Within BLYP, the neutral Vac_Ba defect (6-fold site) in 6H hexagonal perovskite Ba3SrTa2O9 (simulation box of 30 atoms) (remark: doubtful: the moment doesn't fit the electron count, so bands are partly filled on this k-mesh) is found to have a total magnetic moment per cell of 1.676 Bohr magnetons and a maximum atom-resolved spin moment of 0.295 Bohr magnetons. Within DFT-HSE06, K2CuNbS4 (Fddd) is found to have a theoretical largest eigenvalue gap in the neighborhood of the Fermi level of 3.033 eV and a theoretical occupied-unoccupied gap of 3.033 eV. Within DFT-PBEsol, the neutral Vac_Ni defect in Co2 Ni1 Si2 Ti1 (P21/m, monoclinic) (24-atom simulation cell, with respect to the elemental phases) is found to have an E_f of 1.73 eV. Within DFT-PBEsol, a neutral Co vacancy in Co2N (Pbcn) (24-atom cell, N-rich) is found to have an E_f of 0.31 eV.